Computed values

wurtzite AlN with Si on 6.25% of the cation sites and compensating vacancies on 2.08% of the cation sites (stress-free, one quasi-random Al44Si3N48 cell) was studied in DFT-r2SCAN (remark: not checked against measurements), where its lattice constant a equals 3.098 Å and its lattice constant c equals 4.972 Å.
Within HSE06 ΔSCF, an O atom (bonded to 3 Al at 1.74 to 1.87 Å; 3.6 Å from the defect's centre; 2.9 Å into the amorphous Al2O3 from the interface at the Ga face (0001) of GaN) at an O vacancy (charge +2; 2.7 Å into the amorphous Al2O3 from the interface at the Ga face (0001) of GaN) in a stack of Al2O3 layer on the (0001) surface of GaN (remark: atoms' shifts narrowly missed their lab check; one small model of the interface; the glass has partly ordered; includes a wider rearrangement of the stack; atoms move off their sites) is found to have a core-level O 1s binding-energy shift (relative to the same atom without the defect) of 1.21 eV.
Within r2SCAN+rVV10, a loss peak (mostly the Ge-H stretch of GeH2 bonded to two Si) in the infrared difference spectrum (after less before, reacting groups only, field normal to the surface, 20 cm-1 line width) of the step Cl* + H* → HCl(g) (with one atom from each of two neighbouring top atoms that aren't dimerised (SiH-Cl and GeH-H); each site atom also has an outer H) on otherwise H-covered Si(001)-2×1 (2.4 nm² cell) (remark: the product may have lower forms) is found to have a harmonic wavenumber of 2091 cm-1.
the gas-phase dissociative electron attachment e⁻ + Mn(MeCp) → Mn + MeCp⁻ was studied in CCSD(T)//ωB97X-D3(BJ) (remark: not checked against measurements), where its thermochemical threshold energy at 0 K equals 0.81 eV.
Within r2SCAN+rVV10, the reaction Ru(chd)(CO)3 → C9H7O3Ru* + H* (by C-H scission; Ru(chd)(CO)3 = tricarbonyl(1,3-cyclohexadiene)ruthenium) on clean Pt(111) (lateral cell area: 1.07 nm²) (remark: its electronic state is in doubt) is found to have a Bader charge of the reacting C atom at the transition state of -0.15 e and a Bader charge of the reacting H atom at the transition state of 0.02 e.
Within RPBE + dilute-defect thermodynamics with r2SCAN vibrations, an aluminum vacancy defect (Vac_Al) in AlRu [Pm-3m, cubic] (remark: the same calculation in r2SCAN missed its lab check on diffusion in compounds; uses lower magnetic states in which it wasn't relaxed) is found to have a log10 of the equilibrium concentration per lattice site at 400 °C (stoichiometric crystal) of -21.6, a log10 of the equilibrium concentration per lattice site at 400 °C (0.2 at.% excess Al) of -24.0 and a log10 of the equilibrium concentration per lattice site at 400 °C (0.2 at.% excess Ru) of -19.3.
AsH3 on an otherwise clean W(110) surface (coverage 0.88 per nm², reacted: split into As (on W) and 3 × H (on W), 3 As-H bonds opened) was studied in rev-vdW-DF2 (remark: the same calculation in r2SCAN+rVV10 missed its lab check; other products may be lower), where its reactive adsorption energy from the gas (negative if exothermic) equals -5.05 eV.
A substitutional lead atom (Pb_Ge) in diamond-cubic Ge [Fd-3m, cubic] (with 1 × 10²⁰ cm⁻³ of charge-neutral defects) was studied in HSE06 (partly with r2SCAN force constants) + T-matrix and Boltzmann transport (remark: the same calculation in r2SCAN missed its lab check), where its lattice thermal conductivity at 300 K (with only the defect's mass change) equals 41.8 W/(m K) and its lattice thermal conductivity at 300 K (with only the defect's force-constant change) equals 56.7 W/(m K).
orthorhombic Pca2_1 HfO2 with Al and Ce on 12.5% and 6.25% of the cation sites and compensating V_O on 3.12% of the O sites (zero pressure, one Hf26Al4Ce2O62 SQS) was studied in r2SCAN+rVV10 (remark: not checked against measurements), where its lattice constant a equals 5.236 Å, its lattice constant b equals 4.974 Å and its lattice constant c equals 5.051 Å.
Within r2SCAN+rVV10, a Xe atom (bonded to Ti of the surface) of reacted XeF2 (split into Xe (on Ti) and 2 × F (on Ti)) on clean (001) face of TiSi2 in the C54 structure (surface concentration Γ = 0.64 nm⁻²) (remark: the thin slab distorts; the surface is metastable, as it has a lower form; other products may be lower) is found to have a bond length Xe-Ti (to the surface) of 3.09 Å and a height above the adsorbate-free surface's top heavy atom of 3.0 Å.
Vacancy-mediated migration of gold in Si2Ta [P6222, hexagonal] (substituting for Ta, as a complex with a vacant Ta site) was studied in DFT-r2SCAN (remark: not checked against measurements; an upper bound; activation energies built on it missed their lab check), where its migration barrier (along [010]) equals 5.48 eV, its upper bound on the migration barrier (within the (100) plane) equals 5.55 eV, its upper bound on the migration barrier (in all three dimensions) equals 5.64 eV and its top of the highest hop in which the guest moves (above the lowest guest-vacancy pair) equals 4.36 eV.
Within binary-encounter-Bethe (BEB) theory on Hartree-Fock orbitals with an ωB97M-V threshold, gaseous TaFCl (name: chlorofluorotantalum) (remark: not checked against measurements; Hartree-Fock's electronic state may differ from DFT's; a ground state's spin is unsure) is found to have a peak total electron-impact ionization cross section of 8.82 Å² and an electron energy at the peak of the ionization cross section of 74 eV.
The reaction [C2H5O]* + MoO2Cl2 → Cl* + [C2H5O]MoO2Cl at a full inhibitor layer of ethanol (bound by EtOH + OH* → C2H5O* + H2O; 5.9 per nm²) on amorphous HfO2 with 6.7 OH per nm² (1.19 nm² cell, gas at 10 Pa) was studied in transition-state theory on HSE06-D3(BJ)//r2SCAN+rVV10 (remark: not checked against measurements; from a constrained structure, not a true saddle; one patch of a glass that a learned potential made; the constraint may raise the top; with estimated vibrations), where its Arrhenius activation energy of the reaction from the adsorbed state (400 °C) equals 0.33 eV, its log10 of the rate constant of the reaction from the adsorbed state in s⁻¹ (400 °C) equals 9.2 and its log10 of the reaction probability per collision (400 °C) equals -2.8.
Within HSE06 on r2SCAN geometries, an In atom (neighbours O at 2.05, 2.05, 2.10 and 2.10 Å; nearest metal Zn at 3.24 Å; 3.48 Å from the defect) at interstitial H (charge 0; as H on metal; nearest metals In at 2.3 Å, Ga at 3.1 Å, In at 3.1 Å, Zn at 3.2 Å and In at 3.2 Å) in low-density a-InGaZnO4 (ρ = 5.24 g/cm³) (remark: a learned potential made the glass; this method's Ga and In couplings were 30 to 70% too small in two measured radicals; the isotropic part lacks core polarization; this form is never the stable one in HSE06) is found to have an isotropic ¹¹⁵In hyperfine coupling of -19.6 MHz, a principal ¹¹⁵In hyperfine value (smallest in size) of -19.2 MHz, a principal ¹¹⁵In hyperfine value (middle in size) of -19.5 MHz and a principal ¹¹⁵In hyperfine value (largest in size) of -20.0 MHz.
Within ωB97X-D3(BJ), gaseous Mo(NtBu)2Br2⁻ (doublet, anion of: dibromobis(tert-butylimido)molybdenum) is found to have a shortest Mo-N distance (center to ligand) of 1.733 Å, a longest Mo-N distance (center to ligand) of 1.753 Å, a Mo-Br distance (center to ligand) of 2.532 Å, a Br-Mo-Br angle of 96 degrees, a smallest Br-Mo-N angle of 110 degrees and a largest Br-Mo-N angle of 113 degrees.
Within r2SCAN + T-matrix and Boltzmann transport, a vacancy on Si's site in 4H-SiC [P63mc] (4H polytype, hexagonal (h) Si site, charge +2, no free-carrier scattering, 1e20 defects/cm³, averaged over directions) (remark: this method missed its lab check on dopants that give free carriers; the defect's scattering is probably a little low; the change in the bonds probably reaches beyond the atoms calculated; a lower structure may have been missed; this charge state may not be the stable one; sensitive to a small gap between the defect's levels) is found to have a lattice thermal conductivity at 300 K (free paths limited by boundaries to 20 nm) of 21.0 W/(m K), a lattice thermal conductivity at 300 K (free paths limited by boundaries to 100 nm) of 38.7 W/(m K) and a lattice thermal conductivity at 300 K (free paths limited by boundaries to 1000 nm) of 64.9 W/(m K).
the fcc Au(111) / hcp Ru(0001) junction (listed from the bottom up, matched at 13:16 surface cells, strained by up to 1.4%, each crystal's close-packed rows turned from the last one's by 14°) was studied in LAK + Landauer transport (remark: the same calculation in r2SCAN missed its lab check; an idealized interface), where its specific resistance equals 1.37 fΩ m², its mean electron reflection probability (incident from the lower Au) equals 47.9 %, its mean electron reflection probability (incident from the upper Ru) equals 73.9 % and its Landauer conductance per area equals 0.4460 ×10¹⁵ S/m².
A silicon–nitrogen divacancy (Vac_Si–Vac_N) in β-N4Si3 (charge -3, on the N site with 3 Si at 1.73 Å, atom: N with 2 Si at 1.61 to 1.62 Å, 1.9 Å from the defect) was studied in HSE06 ΔSCF on r2SCAN geometries (remark: such values missed their lab check), where its core-level N 1s binding-energy shift (relative to the same site in the perfect crystal) equals -4.11 eV and its core-level N 1s binding-energy shift (relative to the mean over N's sites in the perfect crystal) equals -4.01 eV.
The reaction MoO2Cl2 → MoO2Cl* + Cl* at a full inhibitor layer of (dimethylamino)trimethylsilane (bound by SiMe3(NMe2) → SiC5H14N* + ½ H2; 2.0 per nm²) on clean Mo(110) (1.54 nm² slab cell, gas phase at 10 Pa) was studied in transition-state theory on optB88-vdW//r2SCAN+rVV10 (remark: not checked against measurements; an upper limit; the inhibitors move aside, over an unknown barrier; with estimated vibrations), where its log10 of the net rate per site in s⁻¹, ignoring competing reactions (250 °C) equals 4.2, its log10 of the net rate per site in s⁻¹, ignoring competing reactions (400 °C) equals 4.2 and its log10 of the net rate per site in s⁻¹, ignoring competing reactions (550 °C) equals 4.1.
Within scalar-relativistic r2SCAN, an isolated system of one neutral vanadium atom and one neutral platinum atom (lowest-energy state found, separate α and β spatial orbitals) is found to have an expectation value of S² (1.3 Å apart) of 3.76, an expectation value of S² (1.4 Å apart) of 3.76, an expectation value of S² (1.5 Å apart) of 3.77, an expectation value of S² (1.6 Å apart) of 3.77, an expectation value of S² (1.8 Å apart) of 3.80 and an expectation value of S² (2 Å apart) of 3.84.
the gas-phase ligand exchange MoH2Cp2 + AlH3 → MoH3Cp + AlH2Cp was studied in ωB97M-V//ωB97X-D3(BJ) (remark: not checked against measurements), where its transition-state enthalpy at 298 K (relative to the separated reactants, singlet path, step 2 of 2) equals 22.6 kJ/mol.
the 4H polytype of SiC (P6₃mc) in which phosphorus occupies 0.781% of the carbon sites (3.8×10²⁰ dopants per cm³) (periodic array of neutral dopants, site beside 4 Si (quasi-cubic), at the undoped r2SCAN lattice, site symmetry 3m) was studied in DFT-r2SCAN (remark: not checked against measurements; another form is close in energy, and other methods may prefer it), where its mean nearest-neighbor distance of P equals 2.145 Å, its shortest nearest-neighbor distance of P equals 2.144 Å, its longest nearest-neighbor distance of P equals 2.149 Å, its displacement of P from the lattice site equals 0.02 Å, its mean nearest-neighbor distance of the replaced atom in the undoped host equals 1.887 Å and its mean linear lattice strain if the cell were freed equals 0.154 %.
the gas-phase ion-pair formation e⁻ + TeH(tBu) → TeH⁻ + tBu⁺ + e⁻ was studied in ωB97M-V//ωB97X-D3(BJ) (remark: not checked against measurements), where its thermochemical threshold energy at 0 K equals 6.59 eV.
An O atom (neighbours Ga at 1.82 Å (which has 4 O), Ga at 1.88 Å (4 O), Zn at 1.99 Å (4 O); H at 2.27 Å; 2.27 Å from the defect) at interstitial H (charge -1; as H on metal; nearest metals Ga at 1.6 Å, Ga at 1.7 Å, Ga at 2.9 Å, Ga at 3.1 Å and Ga at 3.2 Å) in non-crystalline In–Ga–Zn oxide with [In]:[Ga]:[Zn] = 1:4:1 was studied in DFT-r2SCAN (remark: such values missed their lab check; a learned potential made the glass; usually not the lowest form at this charge; the sign means little, as η is near 1), where its quadrupole coupling C_Q of ¹⁷O equals -5.20 MHz and its field-gradient asymmetry η equals 0.99.